{"formula": "orthorhombic Al1 Mn2 Ni1", "sg": "Pmma, orthorhombic", "xc": "DFT-PBE", "net spin moment [μ_B/atom]": 0.00}
{"formula": "Ni3Bi2Se2", "sg": "R-3c", "xc": "DFT (r2SCAN)", "heat of formation [eV/atom]": -0.16}
{"formula": "hexagonal La1 Zn5", "sg": "P6/mmm, hexagonal", "xc": "DFT-PBE", "net spin moment [μ_B/atom]": 0.00}
{"formula": "monoclinic Ca2 O6 Pt1 Rh1", "sg": "C2/m, monoclinic", "xc": "a test of r²SCAN's magnetic order (no splitting calculated)", "mean altermagnetic spin-splitting energy calculated with the HSE06 hybrid functional [eV]": 0.000}